Crystal, Symmetry, Case, Method, Remark, Result
Hf3ZrS5Se3, Pm, "sheet, 2 layers", PBE+D3(BJ), -, cleavage energy 0.43 J/m²
NiAs-type CrTe, P63/mmc, "(11-20) surface, 10.1 Å film", DFT (r2SCAN), -, work function 4.21 eV
Sn3S2Se4, C2/m, -, DFT (PBE), doubtful, hole mass (harmonic mean over directions) 1.024 m_e
In4Al2Ga2S3Se5, Pm, -, PBEsol+D3(BJ), doubtful: it includes the strain energy of another functional's geometry, energy of formation -0.56 eV per atom
PtCu2, P-3m1, "(11-20) slab, thickness t = 6.7 Å", DFT (PBEsol), -, density of states within about 0.2 eV of the Fermi level 0.639 states/eV per atom
IrCuAl4, I422, "neutral Ir-on-Cu antisite defect, 24-atom supercell, referenced to the pure elements", DFT (PBE), -, defect formation energy -0.92 eV
Li2TaNbO6, Amm2, -, DFT (PBE), doubtful, mean electron mass 2.72 electron masses
gallium(II) selenide, -, "Ge incorporated on the Ga sublattice in a sheet, sublattice concentration 1/18", PBEsol+D3(BJ), -, work function 4.15 eV
NbWSSe3, P3m1, -, TPSS, -, density of states within about 0.4 eV of the Fermi level 0.388 states/eV per atom
TaPtAs2Br2, Pm, "sheet, 2 layers", PBE+D3(BJ), -, mean distance to the nearest neighbour 2.590 Å; height between the outermost atoms 11.24 Å; mean spacing of the layers 6.877 Å
W3MoSSe7, P3m1, -, HSE06@PBE, -, computed widest gap near the Fermi level 1.308 eV; computed gap between filled and empty levels 1.308 eV
Al2NP, R-3m, "Si substituting for N, 1 in 7", DFT (PBEsol), -, substitution energy 2.29 eV
CoCu2, P-3m1, -, MACE-MPA-0 (machine-learned potential), -, shear modulus (Hill average) 66.21 GPa; Young's modulus (Hill average) 173.1 GPa; elastic constant C11 270.6 GPa; elastic constant C12 117.3 GPa; elastic constant C13 75.55 GPa; elastic constant C33 270.8 GPa
ScPdZn, Cmcm, -, DFT (r2SCAN), -, computed band gap 0.00 eV
hcp copper, P63/mmc, "(0001) slab, thickness t = 10.5 Å", DFT (PBE), doubtful, density of states within about 0.2 eV of the Fermi level 0.358 states/eV per atom
IrPdSi2, Pmn21, "(100) slab, thickness t = 8.7 Å", r²SCAN+rVV10, -, work function 4.90 eV
CsLi2Cl3, Cmcm, "Mn incorporated on the Li sublattice, sublattice concentration 1/8", DFT (PBEsol), -, lattice constant a 9.471 Å; lattice constant b 11.86 Å; lattice constant c 5.723 Å; mean distance from the doped site to its 4 nearest neighbours 2.520 Å; change in volume per atom 2.437 %
In2AlPAs2, Cm, "neutral missing In atom, simulation box of 30 atoms", DFT (r2SCAN), -, mean outward shift of the defect site's first shell of neighbours -0.197 Å; largest shift of a host atom 0.378 Å
Na2Au3, -, "(100) film, about 7 Å thick, with Ag for the outermost Au", DFT (PBEsol), -, work function 3.77 eV
PtPdZn2, Pmmm, -, DFT (PBE), -, density of states within about 0.2 eV of the Fermi level 0.197 states/eV per atom; mean Fermi velocity 10.51 10⁵ m/s
Hf2CN, Pmmn, -, DFT (PBE), -, lattice constant a 3.252 Å; lattice constant b 4.582 Å; lattice constant c 6.511 Å; density 13.11 g/cm³; mean distance to the nearest neighbour 2.275 Å; shortest distance between two atoms 2.259 Å
chalcopyrite ZGP, I-42d, "Au incorporated on the Zn sublattice, 10% Au doping", DFT (r2SCAN), -, lattice constant a 5.464 Å; lattice constant c 10.69 Å; mean distance from the doped site to its 4 nearest neighbours 2.397 Å; change in volume per atom 0.374 %
HfZrS2Te2, P3m1, "neutral Hf-on-Zr antisite, 24-atom cell", r²SCAN+D3(BJ), -, density of states within about 0.4 eV of the Fermi level 0.122 states/eV per atom
In4AlP5, R3m, -, PBE+D3(BJ), -, elastic constant C13 38.87 GPa; elastic constant C33 130.1 GPa; elastic constant C44 28.84 GPa